DFT results

[transition-state theory on optB88-vdW//r2SCAN+rVV10] a-HfO2 slab with 6.7 surface OH per nm², reaction Hf(NO3)4 → Hf(NO3)3* + NO3* at a full inhibitor layer of acetic acid (bound by AcOH + OH* → C2H3O2* + H2O; 6.7 per nm²), 1.19 nm² cell, gas at 10 Pa (remark: not checked against measurements; a higher saddle may lie on the way; a surface atom is drawn up, over an unknown barrier; no saddle was found; one patch of a glass that a learned potential made; the product can fall back, so it assumes a further step that takes 1 s; the products lie above the transition state; with estimated vibrations): log10 of the net turnover frequency in s⁻¹ at 150 °C, neglecting competing reactions = -25.3, log10 of the net turnover frequency in s⁻¹ at 250 °C, neglecting competing reactions = -20.6, log10 of the net turnover frequency in s⁻¹ at 350 °C, neglecting competing reactions = -19.4
[transition-state theory on ωB97M-V//r2SCAN+rVV10] a-SiO2 slab with 4.1 surface OH per nm², reaction Ru(PhEt)(Et-chd) → Ru(PhEt)* + Et-chd (Ru(PhEt)(Et-chd) = (1-ethyl-1,4-cyclohexadiene)(ethylbenzene)ruthenium) at a full inhibitor layer of (dimethylamino)trimethylsilane (bound by SiMe3(NMe2) + H* → SiC3H9* + C2H7N; 2.8 per nm²), less one molecule per cell,, 1.45 nm² cell, gas at 10 Pa (remark: not checked against measurements; a spectator ligand has slipped on or left its metal; from a constrained structure, not a true saddle; one patch of a glass that a learned potential made; the constraint may raise the top; the slab has a lower form; the true top may be higher; with estimated vibrations): log10 of the net turnover frequency in s⁻¹ at 150 °C, neglecting competing reactions = -22.4, log10 of the net turnover frequency in s⁻¹ at 250 °C, neglecting competing reactions = -18.5, log10 of the net turnover frequency in s⁻¹ at 350 °C, neglecting competing reactions = -15.9
[transition-state theory on r2SCAN+rVV10] bare copper(111), reaction [C4H9S]* + Hf(MeCp)2Me2 → Me* + [C4H9S]Hf(MeCp)2Me (Hf(MeCp)2Me2 = dimethylbis(methylcyclopentadienyl)hafnium) at a full inhibitor layer of butanethiol (bound by BuSH → C4H9S* + ½ H2; 6.1 per nm²), less one molecule per cell,, 1.48 nm² cell, gas at 10 Pa (remark: not checked against measurements; an inhibitor lifts off the surface, over an unknown barrier; from a constrained structure, not a true saddle; the final products' energy is unknown; with estimated vibrations): log10 of the net turnover frequency in s⁻¹ at 150 °C, neglecting competing reactions = -44.3, log10 of the net turnover frequency in s⁻¹ at 250 °C, neglecting competing reactions = -36.3, log10 of the net turnover frequency in s⁻¹ at 350 °C, neglecting competing reactions = -30.8